Simulation summary

Mg$_2$YSi$_2$ (P4/mmm), +1.6% biaxial strain in the (001) plane, other dimensions held by PBEsol → calculated band gap 0.0 eV
Ba$_2$SrS$_3$ (P$\bar{3}$m1) by r²SCAN0 → calculated band gap 4.1 eV
HfSnO$_4$ (I4$_1$/amd) by mTASK → calculated band gap 4.3 eV
Ga2As2STe5 (R3m) by rVV10 → calculated band gap 0.0 eV
YGaO$_2$Se (P4mm) by GW (G₀W₀@r²SCAN) → calculated band gap 2.9 eV
CaIn$_2$SnO$_6$ (R3), at 12 GPa by HSE06 → calculated band gap 3.8 eV
TiSnS4 (P-3m1), +2.25% biaxial strain in the (0001) plane by HSE06+D3(BJ) → calculated band gap 1.2 eV
CaGa$_2$As$_2$O$_7$ (R32) by DD-RSH-CAM → calculated band gap 7.0 eV
Mg$_2$ZnO$_3$ (Immm), +1.6% uniaxial strain along [001], other dimensions held by HSE06 → calculated band gap 4.6 eV
BeZn$_2$STe$_2$ (P6$_3$mc), +3% biaxial strain in the (11-20) plane by HSE12s → calculated band gap 1.2 eV
K$_2$ScH$_5$ (P4/mmm) by r²SCAN → calculated band gap 2.7 eV
LuCuO$_2$ (P6$_3$/mmc), -1% biaxial strain in the (10-10) plane by optB88-vdW → calculated band gap 2.5 eV
LaZnCd (P6$_3$/mmc) by HISS → calculated band gap 0.0 eV
MgCdSnSeS2 (Cm) by HSE06 → calculated band gap 1.0 eV
Cu2O (Cmcm) by HSE06 → calculated band gap 1.9 eV; vs observed: Cu2O (Pn-3m): band gap = 2.2 eV (0 K)
TiCu$_2$Ga (Fm$\bar{3}$m), on the lattice of TiCu2Al by PBEsol → calculated band gap 0.0 eV
LiAg$_2$BiCl$_6$ (R3) by CAM-B3LYP → calculated band gap 7.2 eV
Zr$_2$N$_2$O (I4/mmm) by r²SCAN → calculated band gap 2.0 eV
zinc-blende BeS, -1% biaxial strain in the (110) plane by HSE06 → calculated band gap 4.0 eV; vs observed: unstrained BeS (F-43m): band gap = 5.5 eV
MgZnO$_2$ (I4$_1$/amd), -0.75% biaxial strain in the (001) plane by WC → calculated band gap 2.0 eV; vs observed: Mg0.5Zn0.5O (alloy): band gap = 4.5 eV (film)
Lu$_2$Se$_3$ (R$\bar{3}$c) by LDA → calculated band gap 1.8 eV
BaPdP$_2$ (Cmcm) by HSE06 → calculated band gap 0.0 eV
Rh2AgIn (P4/mmm), on the lattice of Rh2ZnIn by HSE03 → calculated band gap 0.0 eV
Ti$_4$Nb$_4$Se$_3$S (I4mm) by rVV10 → calculated band gap 0.0 eV